Relaxed structures from a DFT study of these cases:
- solid Ru(C9H5F3N3)2(CO)2 (C9H5F3N3 has SMILES FC(F)(F)c1cc(-c2ccccn2)[n-]n1); molecular crystal
- gaseous Ru(C9H5F3N3)2(CO)2 (C9H5F3N3 has SMILES FC(F)(F)c1cc(-c2ccccn2)[n-]n1)

They can include metastable forms, forms that only their symmetry keeps from distorting, and reference structures, such as a clean host or a free molecule. Many lattices were held, and may come from another functional.

The crystal (Ru(C9H5F3N3)2(CO)2), relaxed in rev-vdW-DF2 with the lattice free:
{"group": "Pbca", "cell": {"a": 13.309, "b": 18.292, "c": 16.88}, "sites": [["C", "8c", 0.0084, 0.2226, 0.2159], ["C", "8c", 0.0259, 0.5681, 0.1531], ["C", "8c", 0.028, 0.0421, 0.6021], ["C", "8c", 0.0316, 0.1111, 0.0514], ["C", "8c", 0.0375, 0.6418, 0.1826], ["C", "8c", 0.0475, 0.1551, 0.9847], ["C", "8c", 0.0486, 0.5639, 0.4215], ["C", "8c", 0.0526, 0.7226, 0.7531], ["C", "8c", 0.0537, 0.1107, 0.5599], ["C", "8c", 0.0754, 0.526, 0.0961], ["C", "8c", 0.0963, 0.019, 0.822], ["C", "8c", 0.099, 0.6948, 0.1481], ["C", "8c", 0.1075, 0.7373, 0.6843], ["C", "8c", 0.139, 0.5516, 0.4619], ["C", "8c", 0.1444, 0.1827, 0.9969], ["C", "8c", 0.1765, 0.5175, 0.6812], ["C", "8c", 0.1862, 0.0341, 0.8602], ["C", "8c", 0.2042, 0.2309, 0.9439], ["C", "8c", 0.2082, 0.5027, 0.4306], ["C", "8c", 0.2156, 0.1081, 0.2583], ["F", "8c", 0.0286, 0.6488, 0.9655], ["F", "8c", 0.1068, 0.1587, 0.6072], ["F", "8c", 0.1131, 0.0974, 0.4955], ["F", "8c", 0.1434, 0.2312, 0.3931], ["F", "8c", 0.229, 0.6928, 0.897], ["F", "8c", 0.2389, 0.7195, 0.4847], ["H", "8c", 0.003, 0.666, 0.5644], ["H", "8c", 0.053, 0.2312, 0.1626], ["H", "8c", 0.0574, 0.6698, 0.7832], ["H", "8c", 0.0758, 0.0459, 0.7665], ["H", "8c", 0.136, 0.5432, 0.0573], ["H", "8c", 0.1429, 0.6815, 0.0955], ["H", "8c", 0.1544, 0.5815, 0.5165], ["H", "8c", 0.158, 0.6962, 0.6594], ["H", "8c", 0.2201, 0.5068, 0.9601], ["H", "8c", 0.2388, 0.0735, 0.8352], ["N", "8c", 0.0151, 0.1562, 0.2498], ["N", "8c", 0.0295, 0.5294, 0.3513], ["N", "8c", 0.0447, 0.5425, 0.8414], ["N", "8c", 0.045, 0.0252, 0.3112], ["N", "8c", 0.1159, 0.1148, 0.0981], ["N", "8c", 0.1853, 0.158, 0.0655], ["O", "8c", 0.2186, 0.6354, 0.2922], ["O", "8c", 0.2209, 0.5707, 0.6665], ["Ru", "8c", 0.1039, 0.0661, 0.2079]]}

A free molecule (20 C, 6 F, 10 H, 6 N, 2 O and 1 Ru atoms), relaxed in rev-vdW-DF2:
45
pbc="F F F"
H 3.822 2.894 -1.637
H -1.055 -3.215 -3.77
H 4.371 0.885 -0.214
H -2.431 -1.11 -3.577
H 1.448 3.677 -1.757
H 0.396 -3.89 -1.847
H -1.156 4.212 -1.776
H 1.912 -4.299 0.299
H 2.513 -0.263 1.005
H -2.274 0.235 -1.474
O -0.018 1.422 3.887
O -3.202 -1.049 2.404
F -3.783 4.885 -1.824
F -4.908 3.008 -1.583
F -4.665 4.361 0.123
F 4.012 -2.905 3.333
F 2.426 -4.101 4.253
F 3.458 -4.848 2.459
C -0.26 0.916 2.874
C -2.216 -0.629 1.964
N -2.759 2.112 0.255
N 1.309 -1.944 2.578
C 3.038 2.366 -1.092
C -1.01 -2.601 -2.869
C 3.349 1.251 -0.308
C -1.774 -1.433 -2.77
C 1.723 2.803 -1.165
C -0.202 -2.98 -1.807
C -1.458 3.437 -1.079
C 1.563 -3.449 0.875
C -0.668 2.474 -0.437
C 0.626 -2.469 0.519
C 2.324 0.603 0.369
C -1.69 -0.677 -1.609
C 0.727 2.116 -0.457
C -0.158 -2.182 -0.655
C -2.745 3.16 -0.609
C 1.95 -3.067 2.163
N -1.493 1.712 0.353
N 0.507 -1.598 1.573
N 1.045 1.014 0.289
N -0.895 -1.032 -0.582
C -4.017 3.846 -0.963
C 2.948 -3.722 3.05
Ru -0.634 0.073 1.238
